crystal; symmetry; method; remark; magnetic moment [μB/atom]
rhombohedral La2Zn17; R-3m; DFT (r2SCAN); -; 0.0
rhombohedral BeSi2S; R3m; DFT (r2SCAN); -; 0.0
orthorhombic Ca2CdBi2; Pnma; r2SCAN+rVV10; -; 0.0
orthorhombic Hg2Zn; Pnnm; DFT (r2SCAN); -; 0.0
SnGeTe2; P21/m; r2SCAN+rVV10; -; 0.0
orthorhombic CoRuB2; Pmn2_1; DFT (r2SCAN); the magnetic order is undecided; 0.0
rhombohedral Pt3TiO8; R-3m; optB86b-vdW; -; 0.0
monoclinic Cu2Ta2Nb2O11; C2/c; r2SCAN+U; -; 0.0